MACE-MPA-0 (machine-learned potential) run on Sc₂O₃ (scandia) (C2/m), (100) facet, t_film = 22.5 Å finished: surface energy = 1.04 J/m2
PBEsol run on BeZnO2 (I-42d), (110) surface, 7.6 Å film (remark: doubtful: it includes the strain energy of another functional's geometry) finished: surface energy = 1.55 J/m2
SevenNet-l3i5 (machine-learned potential) run on face-centered cubic iridium(110), t_film = 8.1 Å finished: surface energy = 2.75 J/m2
SevenNet-l3i5+D3(BJ) (machine-learned potential) run on ScAlO₃ (scandium aluminate) (C2/m), (001) facet, t_film = 5.8 Å finished: surface energy = 1.60 J/m2
LDA run on antifluorite potassium hexachloroplatinate(IV) (Fm3̄m), (111) facet, t_film = 17.3 Å finished: surface energy = 0.20 J/m2
MACE-MPA-0 (machine-learned potential) run on ordered In₀.₅Ga₀.₅N(010) (Pmc2₁), t_film = 11.8 Å finished: surface energy = 1.32 J/m2
PBEsol run on chromium iron boride CrFeB₂ (Pmc2₁), (010) facet, t_film = 12.2 Å finished: surface energy = 3.68 J/m2
PBE run on Cs₄PBr(112̄0) (R3̄m), t_film = 6.2 Å finished: surface energy = 0.09 J/m2
r²SCAN run on Th (thorium) (Fm3̄m), (110) facet, t_film = 8.8 Å finished: surface energy = 1.31 J/m2
PET-MAD-S 1.6 (machine-learned potential) run on MgGeN₂ (magnesium germanium nitride) (P3m1), (112̄0) facet, t_film = 8.0 Å finished: surface energy = 1.29 J/m2
LDA run on Pb2SSe (P3m1), (11-20) surface, 6.3 Å film (remark: doubtful: it includes the strain energy of another functional's geometry) finished: surface energy = 0.61 J/m2
PBE+D3 run on Ga₃AlAs₂Sb₂(112̄0) (P3m1), t_film = 8.4 Å (remark: doubtful: it includes the strain energy of another functional's geometry) finished: surface energy = 0.60 J/m2
r²SCAN run on BaFe₂PAs(100) (I4mm), t_film = 7.7 Å (remark: doubtful: it includes the strain energy of another functional's geometry) finished: surface energy = 1.51 J/m2
r²SCAN run on WMoGeSi₃(010) (Amm2), t_film = 4.6 Å finished: surface energy = 2.15 J/m2
MEAM (force field) run on γ-CuTi-type ZrAg(100), t_film = 5.2 Å finished: surface energy = 1.98 J/m2
PBE run on rhenium ruthenium platinum silicide Re₂RuPtSi₂ (Pmn2₁), (100) facet, t_film = 3.9 Å (remark: doubtful: it includes the strain energy of another functional's geometry) finished: surface energy = 2.06 J/m2